Calculated properties

HfCoZn₃ (P2₁/m) / r2SCAN / interband imaginary permittivity ε″ at 0.5 eV: 91 / interband imaginary permittivity ε″ at 0.75 eV: 50 / interband imaginary permittivity ε″ at 1 eV: 44 / interband imaginary permittivity ε″ at 1.25 eV: 38 / interband imaginary permittivity ε″ at 1.5 eV: 30 / interband imaginary permittivity ε″ at 2 eV: 24
Sc3Zr3FeSb2 (P-62m) / r2SCAN / interband imaginary permittivity ε″ at 0.5 eV: 54 / interband imaginary permittivity ε″ at 0.75 eV: 43 / interband imaginary permittivity ε″ at 1 eV: 38 / interband imaginary permittivity ε″ at 1.25 eV: 26 / interband imaginary permittivity ε″ at 1.5 eV: 24 / interband imaginary permittivity ε″ at 2 eV: 18
TaCoCuAl (F4̄3m) / r2SCAN / interband imaginary permittivity ε″ at 3 eV: 15 / interband imaginary permittivity ε″ at 5 eV: 14
ScNb3C4 (Cmmm) / r2SCAN / interband imaginary permittivity ε″ at 0.5 eV: 62 / interband imaginary permittivity ε″ at 0.75 eV: 20 / interband imaginary permittivity ε″ at 1 eV: 12 / interband imaginary permittivity ε″ at 1.25 eV: 9.5 / interband imaginary permittivity ε″ at 1.5 eV: 7.9 / interband imaginary permittivity ε″ at 2 eV: 8.6
Ni9PtGe2 (P4/mmm) / r2SCAN / interband imaginary permittivity ε″ at 3 eV: 10 / interband imaginary permittivity ε″ at 5 eV: 7.1
YRhB4 (I4/mmm) / r2SCAN / interband imaginary permittivity ε″ at 3 eV: 11 / interband imaginary permittivity ε″ at 5 eV: 8.1
Zr₂TaGe₂ (P4/mbm) / r2SCAN / interband imaginary permittivity ε″ at 3 eV: 14 / interband imaginary permittivity ε″ at 5 eV: 10
CeAu₃Al₇ (R3̄c) / r2SCAN / interband imaginary permittivity ε″ at 3 eV: 20 / interband imaginary permittivity ε″ at 5 eV: 7.1
HoRhGe₂ (Immm) / r2SCAN / interband imaginary permittivity ε″ at 0.5 eV: 46 / interband imaginary permittivity ε″ at 0.75 eV: 29 / interband imaginary permittivity ε″ at 1 eV: 26 / interband imaginary permittivity ε″ at 1.25 eV: 22 / interband imaginary permittivity ε″ at 1.5 eV: 19 / interband imaginary permittivity ε″ at 2 eV: 16
Sr₆RhAu (C2/m) / r²SCAN+rVV10 / interband imaginary permittivity ε″ at 3 eV: 3.8 / interband imaginary permittivity ε″ at 5 eV: 1.9
Ca2Ir2In3Ge (Cm) / r2SCAN / interband imaginary permittivity ε″ at 3 eV: 11 / interband imaginary permittivity ε″ at 5 eV: 6.9
NiAu₅Zn₄ (P4/mmm) / r2SCAN / interband imaginary permittivity ε″ at 3 eV: 11 / interband imaginary permittivity ε″ at 5 eV: 4.4
Rh₆B₂P (C2/m) / r2SCAN / interband imaginary permittivity ε″ at 3 eV: 13 / interband imaginary permittivity ε″ at 5 eV: 8.7
LaNiRhSbP (P4/nmm) / r2SCAN / interband imaginary permittivity ε″ at 3 eV: 11 / interband imaginary permittivity ε″ at 5 eV: 9.4
NdCu₄P₂ (Pnnm) / r2SCAN / interband imaginary permittivity ε″ at 3 eV: 14 / interband imaginary permittivity ε″ at 5 eV: 7.9
Sr₂Ag₃Ga₄Al (P4̄m2) / r2SCAN / interband imaginary permittivity ε″ at 0.5 eV: 91 / interband imaginary permittivity ε″ at 0.75 eV: 48 / interband imaginary permittivity ε″ at 1 eV: 31 / interband imaginary permittivity ε″ at 1.25 eV: 20 / interband imaginary permittivity ε″ at 1.5 eV: 16 / interband imaginary permittivity ε″ at 2 eV: 14
Y₂AgIn₂ (Amm2) / r2SCAN / interband imaginary permittivity ε″ at 3 eV: 16 / interband imaginary permittivity ε″ at 5 eV: 7.2
YScPdPt (Amm2) / r2SCAN / interband imaginary permittivity ε″ at 0.5 eV: 54 / interband imaginary permittivity ε″ at 0.75 eV: 46 / interband imaginary permittivity ε″ at 1 eV: 24 / interband imaginary permittivity ε″ at 1.25 eV: 19 / interband imaginary permittivity ε″ at 1.5 eV: 17 / interband imaginary permittivity ε″ at 2 eV: 16
Y2Ni4Zn5 (Fmmm) / r2SCAN / interband imaginary permittivity ε″ at 0.5 eV: 92 / interband imaginary permittivity ε″ at 0.75 eV: 44 / interband imaginary permittivity ε″ at 1 eV: 28 / interband imaginary permittivity ε″ at 1.25 eV: 28 / interband imaginary permittivity ε″ at 1.5 eV: 21 / interband imaginary permittivity ε″ at 2 eV: 15
LaRhAl₅ (P4/mmm) / r2SCAN / interband imaginary permittivity ε″ at 0.5 eV: 30 / interband imaginary permittivity ε″ at 0.75 eV: 26 / interband imaginary permittivity ε″ at 1 eV: 24 / interband imaginary permittivity ε″ at 1.25 eV: 25 / interband imaginary permittivity ε″ at 1.5 eV: 19 / interband imaginary permittivity ε″ at 2 eV: 18
ScZrPd₂Zn₂ (P3̄m1) / r2SCAN / interband imaginary permittivity ε″ at 3 eV: 10 / interband imaginary permittivity ε″ at 5 eV: 7.2
cubic Laves phase LaNi₂ / r2SCAN / interband imaginary permittivity ε″ at 0.5 eV: 37 / interband imaginary permittivity ε″ at 0.75 eV: 69 / interband imaginary permittivity ε″ at 1 eV: 57 / interband imaginary permittivity ε″ at 1.25 eV: 47 / interband imaginary permittivity ε″ at 1.5 eV: 29 / interband imaginary permittivity ε″ at 2 eV: 25
Mo₂Rh₃Ir₃ (Amm2) / r2SCAN / interband imaginary permittivity ε″ at 0.5 eV: 79 / interband imaginary permittivity ε″ at 0.75 eV: 63 / interband imaginary permittivity ε″ at 1 eV: 49 / interband imaginary permittivity ε″ at 1.25 eV: 41 / interband imaginary permittivity ε″ at 1.5 eV: 45 / interband imaginary permittivity ε″ at 2 eV: 50
CuAg₈ (Immm) / r2SCAN / interband imaginary permittivity ε″ at 0.5 eV: 5.2 / interband imaginary permittivity ε″ at 0.75 eV: 1.4 / interband imaginary permittivity ε″ at 1 eV: 0.57 / interband imaginary permittivity ε″ at 1.25 eV: 0.30 / interband imaginary permittivity ε″ at 1.5 eV: 0.17 / interband imaginary permittivity ε″ at 2 eV: 0.46